beta-BiB3O6 in P21/c, holes by HSE06 with spin–orbit coupling → thermopower at 900 K for a doping level of 1e+18 cm⁻³ 710 uV/K, thermopower at 900 K for a doping level of 1e+19 cm⁻³ 512 uV/K, thermopower at 900 K for a doping level of 1e+20 cm⁻³ 314 uV/K, thermopower at 900 K for a doping level of 1e+21 cm⁻³ 121 uV/K
AlLaGe in I41md, hole carriers by r2SCAN with spin–orbit coupling (remark: The undoped crystal's own electrons and holes change the coefficient by 10 μV/K or more up to 10²⁰ per cm³ at 300 K, up to 10²¹ at 600 K and up to 10²¹ at 900 K, and the second set's often at heavier doping and lower temperature too. Those values, of which some even have their sign reversed, hang on the overlap, and on giving electrons and holes the same relaxation time. r2SCAN can close a real gap. HSE06 gives these bands no gap) → thermopower at 900 K for a doping level of 1e+18 cm⁻³ -2 uV/K, thermopower at 900 K for a doping level of 1e+19 cm⁻³ -1 uV/K, thermopower at 900 K for a doping level of 1e+20 cm⁻³ 9 uV/K, thermopower at 900 K for a doping level of 1e+21 cm⁻³ 60 uV/K
HoPdBi in F-43m, holes by HSE → thermopower at 900 K for a doping level of 1e+18 cm⁻³ 41 uV/K, thermopower at 900 K for a doping level of 1e+19 cm⁻³ 95 uV/K, thermopower at 900 K for a doping level of 1e+20 cm⁻³ 154 uV/K
AgAlS2 in R-3m, electrons by HSE06 with spin–orbit coupling → thermopower at 900 K for a doping level of 1e+18 cm⁻³ -646 uV/K, thermopower at 900 K for a doping level of 1e+19 cm⁻³ -448 uV/K, thermopower at 900 K for a doping level of 1e+20 cm⁻³ -255 uV/K, thermopower at 900 K for a doping level of 1e+21 cm⁻³ -97 uV/K
BaAg2SnSe3S in P1, holes by r2SCAN with spin–orbit coupling (remark: The undoped crystal's own electrons and holes change the coefficient by 10 μV/K or more up to 10¹⁸ per cm³ at 600 K and up to 10¹⁹ at 900 K, and the second set's often at heavier doping and lower temperature too. Those values hang on the gap, and on giving electrons and holes the same relaxation time. r2SCAN usually makes a gap too narrow. HSE06 gives these bands a gap of 0.98 eV) → thermopower at 900 K for a doping level of 1e+18 cm⁻³ 141 uV/K, thermopower at 900 K for a doping level of 1e+19 cm⁻³ 317 uV/K, thermopower at 900 K for a doping level of 1e+20 cm⁻³ 155 uV/K
hexagonal diamond Si, hole carriers by r2SCAN with spin–orbit coupling (remark: The undoped crystal's own electrons and holes change the coefficient by 10 μV/K or more up to 10¹⁸ per cm³ at 600 K and up to 10¹⁹ at 900 K, and the second set's often at heavier doping and lower temperature too. Those values, of which some even have their sign reversed, hang on the gap, and on giving electrons and holes the same relaxation time. r2SCAN usually makes a gap too narrow. HSE06 gives these bands a gap of 0.95 eV) → thermopower at 900 K for a doping level of 1e+18 cm⁻³ -51 uV/K, thermopower at 900 K for a doping level of 1e+19 cm⁻³ 316 uV/K, thermopower at 900 K for a doping level of 1e+20 cm⁻³ 199 uV/K, thermopower at 900 K for a doping level of 1e+21 cm⁻³ 74 uV/K
Ba2HfO4 in Pbam, holes by r2SCAN with spin–orbit coupling → thermopower at 900 K for a doping level of 1e+18 cm⁻³ 834 uV/K, thermopower at 900 K for a doping level of 1e+19 cm⁻³ 636 uV/K, thermopower at 900 K for a doping level of 1e+20 cm⁻³ 438 uV/K, thermopower at 900 K for a doping level of 1e+21 cm⁻³ 242 uV/K
Mg4HgS5 in R3m, electrons by r2SCAN with spin–orbit coupling → thermopower at 900 K for a doping level of 1e+18 cm⁻³ -484 uV/K, thermopower at 900 K for a doping level of 1e+19 cm⁻³ -288 uV/K, thermopower at 900 K for a doping level of 1e+20 cm⁻³ -107 uV/K
TaHoBa2O6 in I4/m, hole carriers by r2SCAN with spin–orbit coupling → thermopower at 900 K for a doping level of 1e+18 cm⁻³ 876 uV/K, thermopower at 900 K for a doping level of 1e+19 cm⁻³ 677 uV/K, thermopower at 900 K for a doping level of 1e+20 cm⁻³ 479 uV/K, thermopower at 900 K for a doping level of 1e+21 cm⁻³ 281 uV/K
ordered Mg0.5Zn0.5S in P-4m2, conduction electrons by r2SCAN with spin–orbit coupling → thermopower at 900 K for a doping level of 1e+18 cm⁻³ -456 uV/K, thermopower at 900 K for a doping level of 1e+19 cm⁻³ -263 uV/K, thermopower at 900 K for a doping level of 1e+20 cm⁻³ -103 uV/K
Zn2In2S5 in R3m, electrons by HSE06 with spin–orbit coupling → thermopower at 900 K for a doping level of 1e+18 cm⁻³ -420 uV/K, thermopower at 900 K for a doping level of 1e+19 cm⁻³ -250 uV/K, thermopower at 900 K for a doping level of 1e+20 cm⁻³ -95 uV/K
BaAuSe3 in P21/m, holes by r2SCAN with spin–orbit coupling (remark: The undoped crystal's own electrons and holes change the coefficient by 10 μV/K or more up to 10²¹ per cm³ at 300 K, up to 10²¹ at 600 K and up to 10²¹ at 900 K, and the second set's often at heavier doping and lower temperature too. Those values, of which some even have their sign reversed, hang on the overlap, and on giving electrons and holes the same relaxation time. r2SCAN can close a real gap. HSE06 gives these bands no gap) → thermopower at 900 K for a doping level of 1e+18 cm⁻³ 1 uV/K, thermopower at 900 K for a doping level of 1e+19 cm⁻³ 1 uV/K, thermopower at 900 K for a doping level of 1e+20 cm⁻³ 0 uV/K, thermopower at 900 K for a doping level of 1e+21 cm⁻³ -14 uV/K